Calculated properties

Formula & Symmetry & Theory & Remark & Result & lab value \\
\hline
YCrFeGe$_{2}$ (yttrium chromium iron germanide) & #119 & r2SCAN & - & largest atomic moment 2.43 μB; magnetisation 0.00 T; size of the spin polarisation at Fermi level 0.0 %; lead of parallel spins over the best other order -30 meV per magnetic atom & - \\
CrVSCl3 & C2/c & r2SCAN+U+rVV10 & - & largest atomic moment 2.85 μB; magnetisation 0.00 T; lead of parallel spins over the best other order -59.6 meV per magnetic atom & - \\
Co$_{9}$Se$_{8}$ (cobalt selenide) & #225 & r2SCAN & - & largest atomic moment 1.28 μB; size of the spin polarisation at Fermi level 18 % & - \\
CrVF$_{5}$ (chromium vanadium fluoride) & #15 & r2SCAN & - & largest atomic moment 3.02 μB; magnetisation 0.00 T; lead of parallel spins over the best other order -2 meV per magnetic atom & saturation moment per atom 0.123 μB \\
Na2RhGeO6 & R3 & r2SCAN & - & largest atomic moment 1.12 μB; magnetisation 0.00 T; lead of parallel spins over the best other order -38 meV per magnetic atom & - \\
Li2MnF4 & P21/c & r2SCAN+U & - & largest atomic moment 4.25 μB; magnetisation 0.00 T; lead of parallel spins over the best other order -12 meV per magnetic atom & - \\
SrMgMnSb$_{2}$ (strontium magnesium manganese antimonide) & #5 & r2SCAN & - & largest atomic moment 4.33 μB; magnetisation 0.00 T; lead of parallel spins over the best other order -125 meV per magnetic atom & - \\
LiMn$_{2}$F$_{6}$ (lithium manganese fluoride) & #7 & r2SCAN+U & - & largest atomic moment 4.09 μB; magnetisation 1.01 T; lead of parallel spins over the best other order 4 meV per magnetic atom & - \\
Mn4SeS3 & Imm2 & r2SCAN & - & largest atomic moment 4.25 μB; magnetisation 0.00 T; lead of parallel spins over the best other order -208 meV per magnetic atom & - \\
Sr3N2Te & P21/m & r2SCAN & - & largest atomic moment 0.12 μB; magnetisation 0.00 T; size of the spin polarisation at Fermi level 96 %; lead of parallel spins over the best other order 17 meV per magnetic atom & - \\
MnF2 & P-1 & r2SCAN+U & - & largest atomic moment 4.30 μB; magnetisation 0.98 T; lead of parallel spins over the best other order -8.6 meV per magnetic atom & MnF2 (rutile, P42/mnm): ordered moment 5 μB (for Mn) \\
BaYCo$_{2}$O$_{5}$ (barium yttrium cobalt oxide) & #123 & PBE & - & largest atomic moment 1.72 μB; magnetisation 0.00 T; size of the spin polarisation at Fermi level 0.0 %; lead of parallel spins over the best other order -92 meV per magnetic atom & - \\
CrFO$_{3}$Ti & #9 & PBE & - & largest atomic moment 2.28 μB; magnetisation 0.00 T; lead of parallel spins over the best other order -4 meV per magnetic atom & - \\
InVI$_{3}$ (indium vanadium iodide) & #148 & r2SCAN+rVV10 & the magnetic order is undecided & largest atomic moment 2.66 μB; magnetisation 0.19 T; lead of parallel spins over the best other order -0.2 meV per magnetic atom & - \\
MnThV$_{2}$O$_{8}$ (manganese thorium vanadium oxide) & #119 & r2SCAN+U & - & largest atomic moment 4.41 μB; magnetisation 0.00 T; lead of parallel spins over the best other order -1 meV per magnetic atom & - \\
Cr2NbSbO8 & Imm2 & r2SCAN & - & largest atomic moment 2.41 μB; magnetisation 0.00 T; lead of parallel spins over the best other order -10 meV per magnetic atom & - \\